When Hf3V2Se8Te2 [P3m1] (+1.5% uniaxial strain along [1-100]) is calculated with PBE+D3(BJ), the magnetic moment is 0.15 μB per atom.
We ran GGA-PBEsol on ordered EuS<sub>0.5</sub>Te<sub>0.5</sub> [#123] (-1% uniaxial strain along [001]) and found that its magnetic moment is 3.50 μB per atom.